DFT results

compound & system & functional & remark & result \\
\hline
post-reactive complex for MoI₄ + Zn(C₂H₅)₂ → Mo(C₂H₅)I₃ + Zn(C₂H₅)I (ligand exchange, gas phase) & triplet multiplicity & ωB97X-D3(BJ) & - & relative entropy at 298 K and 1 bar (vs. separated reactants) -183.4 J/(mol K); r_Mo–C (extra reactant–reactant bond) 2.47 Å; Mayer bond order of the additional Mo–C bond between the two reactants 0.26; r_Mo–H (extra reactant–reactant bond) 2.05 Å; Mayer bond order of the additional Mo–H bond between the two reactants 0.21; I–Zn bond length for the shorter additional bond between the two reactants 2.75 Å \\
the reactant complex of the gas-phase abstraction Al(CH3)2Cl + O → Al(CH2)(CH3)Cl + OH & triplet & ωB97X-D3(BJ) & - & relative entropy at 298 K and 1 bar (vs. separated reactants) -104.0 J/(mol K); r_Al–O (extra reactant–reactant bond) 1.75 Å; Mayer bond order of the additional Al–O bond between the two reactants 1.10; Hirshfeld group charge Q of the atoms originating from the first reactant 0.28 e; total spin population on the atoms of the first reactant 1.02 \\
product complex of the gas-phase ligand exchange W((CH3)3CN)2(N(CH3)2)2 + BH3 → WH((CH3)3CN)2(N(CH3)2) + BH2N(CH3)2 & 2S+1 = 1 & ωB97X-D3(BJ) & - & relative entropy at 298 K and 1 bar (vs. separated reactants) -198.9 J/(mol K); r_N–B (extra reactant–reactant bond) 1.60 Å; Mayer bond order of the additional N–B bond between the two reactants 0.74; Hirshfeld group charge Q of the atoms originating from the first reactant 0.29 e \\
the reactant complex of the gas-phase insertion MoH2(EtCp)2 + SiF2 → MoH(SiHF2)(EtCp)2 & singlet & ωB97X-D3(BJ) & - & relative entropy at 298 K and 1 bar (vs. separated reactants) -172.6 J/(mol K); Hirshfeld group charge Q of the atoms originating from the first reactant 0.32 e \\
pre-reactive complex for gas-phase ligand exchange between ScHCl₂ and AlH₃ to form ScH₂Cl and AlH₂Cl & 2S+1 = 1 & ωB97X-D3(BJ) & - & relative entropy at 298 K and 1 bar (vs. separated reactants) -148.5 J/(mol K); r_Sc–Al (extra reactant–reactant bond) 2.83 Å; Mayer bond order of the additional Sc–Al bond between the two reactants 0.39; r_H–Al (extra reactant–reactant bond) 1.72 Å; Mayer bond order of the additional H–Al bond between the two reactants 0.48; Hirshfeld group charge Q of the atoms originating from the first reactant 0.03 e \\
product complex of the gas-phase protolysis ScCp2Cl + HI → ScCpClI + CpH & 2S+1 = 1 & ωB97X-D3(BJ) & - & relative entropy at 298 K and 1 bar (vs. separated reactants) -141.0 J/(mol K); Hirshfeld group charge Q of the atoms originating from the first reactant 0.20 e \\
reactant complex of the gas-phase insertion Si(CH3)3(N(CH3)2) + GeH2 → CH3GeH2Si(CH3)2N(CH3)CH3 & 2S+1 = 1 & ωB97X-D3(BJ) & - & relative entropy at 298 K and 1 bar (vs. separated reactants) -178.0 J/(mol K); r_N–Ge (extra reactant–reactant bond) 2.15 Å; Mayer bond order of the additional N–Ge bond between the two reactants 0.49; Hirshfeld group charge Q of the atoms originating from the first reactant 0.27 e \\
reactant complex of the gas-phase reaction Ru(cyclo[CHCHCHCHN])(EtCp) + Si(OH)3(Si(OH)3) → Ru(Si(OH)3)(EtCp) + Si(OH)3(cyclo[NCHCHCHCH]) & singlet; second reactant: a molecular model of an oxygen vacancy, which is an Si-Si bond; surface modeled: silica & ωB97X-D3(BJ) & - & relative entropy at 298 K and 1 bar (vs. separated reactants) -193.7 J/(mol K); Hirshfeld group charge Q of the atoms originating from the first reactant 0.12 e \\
product complex of the gas-phase silylation Rh(Me-amd)(CO)2 + SiH4 → Rh(SiH3)(CO)2 + HMe-amd & singlet; HMe-amd: N,N'-dimethylacetamidine, Me-amd: N,N'-dimethylacetamidinate & ωB97X-D3(BJ) & - & relative entropy at 298 K and 1 bar (vs. separated reactants) -131.6 J/(mol K); r_C–Si (extra reactant–reactant bond) 2.88 Å; Mayer bond order of the additional C–Si bond between the two reactants 0.16; Hirshfeld group charge Q of the atoms originating from the first reactant 0.11 e \\
post-reactive complex for GaF₃ + In(CH₃)₃ → Ga(CH₃)F₂ + In(CH₃)₂F (ligand exchange, gas phase) & 2S+1 = 1 & ωB97X-D3(BJ) & - & relative entropy at 298 K and 1 bar (vs. separated reactants) -169.8 J/(mol K); r_F–In (extra reactant–reactant bond) 2.21 Å; Mayer bond order of the additional F–In bond between the two reactants 0.29; Hirshfeld group charge Q of the atoms originating from the first reactant -0.30 e \\
an intermediate of the gas-phase ligand exchange Ni(acac)2 + Al(CH3)3 → Ni(acac)(CH3) + Al(acac)(CH3)2 & triplet, with both the old and the new bonds; acac: acetylacetonate & ωB97X-D3(BJ) & a ground state's spin is unsure & relative entropy at 298 K and 1 bar (vs. separated reactants) -193.2 J/(mol K) \\
post-reactive complex in the gas-phase reaction of Ta(CH₃O)₅ with HI to give Ta(CH₃O)₄I and CH₃OH & 2S+1 = 1 & ωB97X-D3(BJ) & - & relative entropy at 298 K and 1 bar (vs. separated reactants) -153.6 J/(mol K); Hirshfeld group charge Q of the atoms originating from the first reactant 0.11 e \\
reactant complex of the gas-phase protolysis Al(CH3CH(CH3)O)(CH3)2 + CH3OH → Al(CH3O)(CH3)2 + CH3CH(CH3)OH & 2S+1 = 1 & ωB97X-D3(BJ) & - & relative entropy at 298 K and 1 bar (vs. separated reactants) -175.1 J/(mol K); Hirshfeld group charge Q of the atoms originating from the first reactant -0.26 e \\
pre-reaction complex of the gas-phase protonolysis WOF₄ + HN(CH₃)₂ → WO(N(CH₃)₂)F₃ + HF & 2S+1 = 1 & ωB97X-D3(BJ) & - & relative entropy at 298 K and 1 bar (vs. separated reactants) -170.9 J/(mol K); Hirshfeld group charge Q of the atoms originating from the first reactant -0.23 e \\
reactant-side complex in the gas-phase protolytic ligand exchange PtCl₂(CO)₂ + (CH₃)₂NNH₂ → Pt(CH₃N(CH₃)NH)Cl(CO)₂ + HCl & 2S+1 = 1 & ωB97X-D3(BJ) & - & relative entropy at 298 K and 1 bar (vs. separated reactants) -163.7 J/(mol K); Hirshfeld group charge Q of the atoms originating from the first reactant -0.01 e \\
ligand-exchange intermediate for Mo(CH₃)₂Cl₂(g) + Al(CH₃)₃(g) → Mo(CH₃)₃Cl(g) + Al(CH₃)₂Cl(g) & triplet PES, product bonds already made and reactant bonds still in place & ωB97X-D3(BJ) & - & relative entropy at 298 K and 1 bar (vs. separated reactants) -196.9 J/(mol K); r_Mo–Al (extra reactant–reactant bond) 2.82 Å; Mayer bond order of the additional Mo–Al bond between the two reactants 0.15; Hirshfeld group charge Q of the atoms originating from the first reactant -0.04 e; total spin population on the atoms of the first reactant 1.92 \\
the reactant complex of the gas-phase oxidative addition Ru(dmbd)(CO)2 + PH3 → RuH(dmbd)(PH2)(CO)2 & singlet; dmbd: 2,3-dimethylbutadiene & ωB97X-D3(BJ) & - & relative entropy at 298 K and 1 bar (vs. separated reactants) -169.5 J/(mol K); Hirshfeld group charge Q of the atoms originating from the first reactant -0.13 e \\
reactant complex of the gas-phase oxidative addition Rh(C2H4)Cp + PH3 → RhH(C2H4)(PH2)Cp & 2S+1 = 1 & ωB97X-D3(BJ) & - & relative entropy at 298 K and 1 bar (vs. separated reactants) -157.6 J/(mol K); Hirshfeld group charge Q of the atoms originating from the first reactant -0.11 e \\
the reactant complex of the gas-phase protolysis Al(CH3)2Cl + PH3 → Al(CH3)2(PH2) + HCl & singlet & ωB97X-D3(BJ) & - & relative entropy at 298 K and 1 bar (vs. separated reactants) -142.0 J/(mol K); Hirshfeld group charge Q of the atoms originating from the first reactant -0.29 e \\
the product complex of the gas-phase ligand exchange Al(C2H5)Cl2 + Zn(C2H5)2 → Al(C2H5)2Cl + Zn(C2H5)Cl & singlet & ωB97X-D3(BJ) & - & relative entropy at 298 K and 1 bar (vs. separated reactants) -186.9 J/(mol K); r_Cl–Zn (extra reactant–reactant bond) 2.35 Å; Mayer bond order of the additional Cl–Zn bond between the two reactants 0.54; Hirshfeld group charge Q of the atoms originating from the first reactant -0.08 e \\
product complex of the gas-phase ligand exchange Nb(N(CH3)2)5 + AlH(CH3)2 → NbH(N(CH3)2)4 + Al(N(CH3)2)(CH3)2 & 2S+1 = 1 & ωB97X-D3(BJ) & - & relative entropy at 298 K and 1 bar (vs. separated reactants) -219.5 J/(mol K); r_N–Al (extra reactant–reactant bond) 1.94 Å; Mayer bond order of the additional N–Al bond between the two reactants 0.57; Hirshfeld group charge Q of the atoms originating from the first reactant 0.17 e \\
product complex of the gas-phase protolysis Sn(N(CH₃)₂)4 + HCl → Sn(N(CH₃)₂)3Cl + HN(CH₃)₂ & 2S+1 = 1 & ωB97X-D3(BJ) & - & relative entropy at 298 K and 1 bar (vs. separated reactants) -142.1 J/(mol K); Hirshfeld group charge Q of the atoms originating from the first reactant 0.12 e \\
post-reactive complex in the gas-phase reaction of RuF₅ with H₂O₂ to give Ru(OOH)F₄ and HF & quartet state & ωB97X-D3(BJ) & - & relative entropy at 298 K and 1 bar (vs. separated reactants) -153.3 J/(mol K); Hirshfeld group charge Q of the atoms originating from the first reactant -0.36 e; total spin population on the atoms of the first reactant 2.06 \\
pre-reactive complex for gas-phase ligand exchange between WCl₅ and Ga(CH₃)₃ to form W(CH₃)Cl₄ and Ga(CH₃)₂Cl & spin-1/2 state & ωB97X-D3(BJ) & - & relative entropy at 298 K and 1 bar (vs. separated reactants) -151.3 J/(mol K); Hirshfeld group charge Q of the atoms originating from the first reactant 0.21 e; total spin population on the atoms of the first reactant 0.99 \\
post-reactive complex for RuF₅ + Al(C₂H₅)₃ → Ru(C₂H₅)F₄ + Al(C₂H₅)₂F (ligand exchange, gas phase) & quartet state & ωB97X-D3(BJ) (ωB97X-V for some structures) & - & relative entropy at 298 K and 1 bar (vs. separated reactants) -154.4 J/(mol K) \\
the reactant complex of the gas-phase protolysis W(OH)Cl5 + H2O → W(OH)2Cl4 + HCl & singlet & ωB97X-D3(BJ) & - & relative entropy at 298 K and 1 bar (vs. separated reactants) -130.8 J/(mol K); r_H–O (extra reactant–reactant bond) 1.50 Å; Mayer bond order of the additional H–O bond between the two reactants 0.23; Hirshfeld group charge Q of the atoms originating from the first reactant -0.16 e \\
ligand-exchange intermediate for NbH₂Cl₃(g) + BH₃(g) → NbH₃Cl₂(g) + BH₂Cl(g) & 2S+1 = 1, both reactant-side and product-side bonds present & ωB97X-D3(BJ) & - & relative entropy at 298 K and 1 bar (vs. separated reactants) -163.3 J/(mol K); r_Nb–B (extra reactant–reactant bond) 2.29 Å; Mayer bond order of the additional Nb–B bond between the two reactants 0.44; r_Nb–H (extra reactant–reactant bond) 2.08 Å; Mayer bond order of the additional Nb–H bond between the two reactants 0.20; Hirshfeld group charge Q of the atoms originating from the first reactant 0.08 e \\
ligand-exchange intermediate for NiCl₂(g) + AlI₃(g) → NiClI(g) + AlClI₂(g) & triplet PES, product bonds already made and reactant bonds still in place & ωB97X-D3(BJ) (ωB97X-V for some structures) & - & relative entropy at 298 K and 1 bar (vs. separated reactants) -150.3 J/(mol K) \\
the reactant complex of the gas-phase insertion Ta(CH3)3Cl2 + SiF2 → Ta(SiClF2)(CH3)3Cl & singlet & ωB97X-D3(BJ) & - & relative entropy at 298 K and 1 bar (vs. separated reactants) -150.4 J/(mol K); Hirshfeld group charge Q of the atoms originating from the first reactant 0.09 e \\
pre-reactive complex for gas-phase ligand exchange between VOCl₃ and AlH(CH₃)₂ to form VH(O)Cl₂ and Al(CH₃)₂Cl & 2S+1 = 1 & ωB97X-D3(BJ) & - & relative entropy at 298 K and 1 bar (vs. separated reactants) -175.0 J/(mol K); r_V–Al (extra reactant–reactant bond) 2.70 Å; Mayer bond order of the additional V–Al bond between the two reactants 0.26; r_O–Al (extra reactant–reactant bond) 1.91 Å; Mayer bond order of the additional O–Al bond between the two reactants 0.56; Hirshfeld group charge Q of the atoms originating from the first reactant -0.16 e \\
the product complex of the gas-phase ligand exchange Ti(CH3)2Cp2 + Zn(C2H5)2 → Ti(C2H5)(CH3)Cp2 + Zn(C2H5)(CH3) & singlet & ωB97X-D3(BJ) & - & relative entropy at 298 K and 1 bar (vs. separated reactants) -184.3 J/(mol K); Hirshfeld group charge Q of the atoms originating from the first reactant -0.06 e \\
reactant complex of the gas-phase oxidative addition Cu(acac) + SiH2Cl2 → CuH(SiHCl2)(acac) & singlet; acac: acetylacetonate & ωB97X-D3(BJ) & - & relative entropy at 298 K and 1 bar (vs. separated reactants) -170.5 J/(mol K); r_Cu–Cl (extra reactant–reactant bond) 2.23 Å; Mayer bond order of the additional Cu–Cl bond between the two reactants 0.54; r_O–Si (extra reactant–reactant bond) 1.95 Å; Mayer bond order of the additional O–Si bond between the two reactants 0.49; Hirshfeld group charge Q of the atoms originating from the first reactant 0.18 e \\